With DFT (r2SCAN), we obtain for BaPt₃ [R3̄m] (ε_[112̄0] = -1.5%, uniaxial) a theoretical VBM–CBM gap of 0.00 eV. Calculations on InAl3PSb3 [R3m] with hybrid DFT (HSE06) yield a formation energy per atom of -0.31 eV/atom.